crystal & system & theory & remark & result \\
\hline
germanium dangling bond with two Si back-bonds and one Ge back-bond near the SiO$_{2}$/Si$_{0.25}$Ge$_{0.75}$(001) interface, Si$_{0.25}$Ge$_{0.75}$ relaxed & 0.9 Å into the Si0.25Ge0.75 from interface 1, total charge 0, reaction: Ge• + HF → Ge-F + H & LC-ωPBE + transition-state theory with a kT/h prefactor & one path at one site in one model; the released atom ends up bonded, not free; an end point may not be fully relaxed; not checked against measurements & log10(k$_{forward}$ [s⁻¹]), ZPE included, at 125 °C -5.0; log10(k$_{forward}$ [s⁻¹]), ZPE included, at 400 °C 2.6 \\
amorphous InGaZnO$_{4}$ capped with amorphous Al$_{2}$O$_{3}$ & O atom (bonded to 1 Al at 1.76 Å and 2 In at 2.00 to 2.15 Å; 4.5 Å from the defect's centre; 2.0 Å into the amorphous InGaZnO4 from the interface) at an O vacancy with added 2 Cl (charge +2; 1.2 Å into the amorphous InGaZnO4 from the interface) in a stack & r2SCAN ΔSCF on HSE06 geometries & atoms' shifts narrowly missed their lab check; one small model of the interface; includes a wider rearrangement of the stack & O 1s core-level shift (CLS) referenced to the same atom in the defect-free cell 0.82 eV \\